Simulation summary

orthorhombic GeSi2 [Imm2] was studied in r2SCAN meta-GGA, where its V/N equals 20.9 Å^3/atom. orthorhombic Pd3NiSi8 [Pmmm] was studied in GGA-PBE, where its V/N equals 15.6 Å^3/atom. Within HSE06 hybrid DFT, hawleyite (CdS) is found to have a computed min. direct gap of 1.889 eV. In the lab, it shows a band gap of 2.4 eV (zincblende, 300 K, direct). tetragonal MnCoPt3Pd3 [P-4m2] (under uniaxial strain of -2.4% in the [001] direction) was studied in GGA-PBE, where its N(E) within ~0.2 eV of E_F equals 1.163 states/eV per atom, its spin polarisation of the electronic states near the Fermi level equals -26.52 %, its maximum atom-resolved spin moment equals 3.849 μB, its energy difference ΔE with respect to the unstrained lattice equals 3.461 meV atom⁻¹ and its σ_uniaxial (tensile > 0) equals -2.987 GPa. Within r2SCAN meta-GGA, monoclinic BaPbZr2O6 [Cm] (remark: doubtful) is found to have a hole eff. mass (directional harmonic avg.) of 1.669 mₑ. Within revPBE, tetragonal HfTaO4 [P-4m2] is found to have a formation energy per atom of -2.75 eV/atom. SnGeS4 [I-4] (+2.4% uniaxial strain along [100]) was studied in GGA-PBEsol, where its hole eff. mass (directional harmonic avg.) equals 0.575 mₑ, its energy difference ΔE with respect to the unstrained lattice equals 0.490 meV atom⁻¹ and its σ_uniaxial (tensile > 0) equals 0.346 GPa. Within GGA-PBEsol, tetragonal Ag2CuAl9 [P4/mmm] (ε_biax = +2.4% in the (001) plane) is found to have a computed E_gap of 0.00 eV.